Q: What does ωB97M-V//ωB97X-D3(BJ) give for the gas-phase dissociation C6HF5⁻ → C6HF4 (SMILES Fc1[c]cc(F)c(F)c1F) + F⁻ (parent molecule: pentafluorobenzene) (remark: not checked against measurements)?
A: The dissociation energy at 0 K is 2.24 eV.

Q: What does PBEsol give for randomly located silicon vacancy defects (V_Si) in rhodium silicide (space group P2$_{1}$3, No. 198) (c = 6.2/100 per lattice site, or 12% relative to Si sites only)?
A: The typical distance from Si to the nearest Si is 2.84 Å, the typical distance from Si to the nearest Rh is 2.42 Å and the typical distance from Rh to the nearest Rh is 2.82 Å.